PET-OMat-S (machine-learned potential) run on Mn5Fe [P-62m] (remark: without LO-TO splitting) finished: highest-frequency Γ mode without LO–TO splitting = 288 cm^-1